Computed values

Crystal; Symmetry; System; Theory; Remark; Computed E_gap [eV]
trigonal AlB2N2P; P3m1; P = 6 GPa; EV93; -; 0.29
monoclinic Cu2HgGeSe2Te2; C2; -; hybrid DFT (HSE06); doubtful; 0.41
La2Ag3Al4Ge; P-4m2; -; hybrid DFT (HSE06); -; 0.00
IrCo4Al2; R3m; -; DFT (PBEsol); -; 0.00
rhombohedral Rh4Sb4SeS3; R3; -1.5% equibiaxial strain in (0001); hybrid DFT (HSE06); -; 1.39
rhombohedral NaBi2TaO6; R3; R3 ordering, 100% unlike pairs; DFT (PBEsol); -; 3.12
gamma''-NbNi3; I4/mmm; +1.5% biaxial strain in the (001) plane; hybrid DFT (HSE06); -; 0.00
tetragonal YHf2NbO8; I-4m2; -; RS-DDH; -; 4.62
tetragonal Sc3Cu2Hg; P4/mmm; -; hybrid DFT (HSE06); -; 0.00
NiPtO4; P-3m1; -2% uniaxial strain along [0001]; hybrid DFT (HSE06); -; 1.24
trigonal HfNbPtS6; P3m1; (0001)-plane biaxial strain: -4.5%, cell clamped out of plane; HSE06+D3(BJ); -; 0.00
monoclinic WSbS5; C2/c; -; r2SCAN+SOC; -; 0.00
trigonal MgZnMo2N4; P-3m1; -; DFT (PBEsol); -; 0.63
monoclinic C14H24Pb2; C2/m; -; M05-2X; -; 8.10
rhombohedral Bi3AsS2Te4; R3m; keeping the Bi3SbS2Te4 lattice; HSE06+D3(BJ); -; 0.58
tetragonal Rh5TlAl4; P4/mmm; -; hybrid DFT (HSE06); -; 0.00